First-principles data

Compound  Space group  System  Method  Remark  Substitution energy [eV]
GaInSbAs  R3m  Sn<sub>In</sub> defect, 1/7 substitution  DFT-PBEsol  doubtful  0.4
FeRuBi<sub>2</sub>O<sub>6</sub>  R3  Co<sub>Ru</sub> defect, 1/4 substitution  DFT-PBE  not the ground state; doubtful  -0.5
Ga<sub>3</sub>CuCo  P3m1  Ir<sub>Co</sub> defect, 1/6 substitution  DFT (LDA)  doubtful: it includes the strain energy of another functional's geometry  -0.1
rock salt ZrN  -  C<sub>N</sub> defect, 1/16 substitution  DFT-PBEsol  -  1.7
PtSSe  P3m1  Ti<sub>Pt</sub> defect (next to 6 Se), 1/8 substitution  DFT-r2SCAN  doubtful: it includes the strain energy of another functional's geometry  -2.2
Nb4WCN4  P3m1  P substituting for N (site 2 of 4), 1 in 16  DFT-r2SCAN  doubtful: it includes the strain energy of another functional's geometry  3.0
4H-SiC  P63mc  P substituting for Si (site 2 of 2), 1 in 16  PBE+D3(BJ)  doubtful: it includes the strain energy of another functional's geometry  2.0
NbTaVC<sub>3</sub>  P3m1  Hf<sub>Nb</sub> defect, 1/4 substitution  DFT (LDA)  doubtful: it includes the strain energy of another functional's geometry  -0.9
AlScY<sub>2</sub>N<sub>4</sub>  R-3m  C<sub>N</sub> defect (next to 3 Al and 3 Y), 1/16 substitution  DFT-r2SCAN  -  3.6
NiAg  R-3m  In substituting for Ag, 1 in 16  DFT-PBE  -  -0.7
Zr2Si  I4/mcm  Al substituting for Si, 1 in 8  DFT-PBEsol  -  1.6
Sn2Ge5Si  P3m1  As substituting for Sn (next to 3 Ge and 1 Si), 1 in 8  DFT-r2SCAN  doubtful: it includes the strain energy of another functional's geometry  0.3
SiGe  P3m1  Bi substituting for Ge (site 5 of 6), 1 in 18  PET-OMat-S (machine-learned potential)  -  1.4
AlGa<sub>2</sub>ScO<sub>6</sub>  R3  Zn<sub>Ga</sub> defect (site 2 of 2), 1/8 substitution  DFT-PBE  -  2.9
AlGaB<sub>2</sub>N<sub>4</sub>  P3m1  O<sub>N</sub> defect (next to 1 B), 1/16 substitution  DFT (LDA)  -  -0.6
In<sub>2</sub>PAs  R3m  Cd<sub>In</sub> defect (next to 3 As and 1 P), +3% equibiaxial strain in (0001) ∥ cubic {111}, replacing 1 in every 14  PET-MAD-S 1.6 (machine-learned potential)  -  0.8
Hf<sub>4</sub>C<sub>3</sub>N  Pm-3m  Nb<sub>Hf</sub> defect (next to 6 C), 1/16 substitution  DFT-r2SCAN  -  0.9
A15 GaNb<sub>3</sub>  -  Al<sub>Ga</sub> defect, 1/8 substitution  SevenNet-0 (machine-learned potential)  -  0.0
Ti<sub>7</sub>HfSi<sub>8</sub>  Pm  Zr<sub>Ti</sub> defect (site 7 of 7), 1/14 substitution  DFT-r2SCAN  -  -0.1
M'-TaYO<sub>4</sub>  P2/c  La<sub>Y</sub> defect, 1/4 substitution  PET-OMat-S (machine-learned potential)  -  0.3
Ga6AsSb5  Pmm2  Zn substituting for Ga (site 1 of 4), 1 in 12  PET-OMat-S (machine-learned potential)  -  0.3
NbHfCN  R3m  W<sub>Nb</sub> defect, 1/7 substitution  r2SCAN+SOC  doubtful: it includes the strain energy of another functional's geometry  2.0
Sr2ZnMoO6  I4/m  V substituting for Mo, 1 in 4  r2SCAN+D3(BJ)-ATM  -  0.9
CdI2-type MgBr<sub>2</sub>  -  Te<sub>Br</sub> defect, (0001)-oriented, in-plane biaxial strain of -0.5%, 1 of 18 sites doped  PET-OMat-S+D3(BJ) (machine-learned potential)  -  3.2
Mg4GeSiO8  Ima2  Cu substituting for Mg (site 1 of 4), 1 in 8  DFT (LDA)  doubtful: it includes the strain energy of another functional's geometry  4.8
GeSiO<sub>4</sub>  Cmmm  B<sub>Si</sub> defect, 1/8 substitution  PET-MAD-S 1.6 (machine-learned potential)  -  5.5
Nb<sub>2</sub>AsP  Imm2  Te<sub>P</sub> defect, 1/9 substitution  PBE+rVV10L  doubtful: it includes the strain energy of another functional's geometry  2.0
Mo<sub>3</sub>NbC<sub>2</sub>N<sub>2</sub>  P3m1  O<sub>N</sub> defect (next to 3 Mo and 3 Nb), (0001)-oriented, in-plane biaxial strain of +1.2%, 1 of 8 sites doped  DFT-PBE  -  -0.9
chalcopyrite InLiTe<sub>2</sub>  I-42d  Ga<sub>In</sub> defect, 1/8 substitution  DFT-r2SCAN  -  0.2
Pt<sub>4</sub>MoNbSi<sub>6</sub>  Pm  Pd<sub>Pt</sub> defect (site 3 of 4), 1/8 substitution  PET-OMat-S (machine-learned potential)  -  0.3
B2 VMn  -  In<sub>V</sub> defect, 1/16 substitution  DFT-PBEsol  -  2.1
BiSbSeTe<sub>2</sub>  R3m  As<sub>Se</sub> defect, 1/7 substitution  r2SCAN+D4  doubtful: it includes the strain energy of another functional's geometry  1.3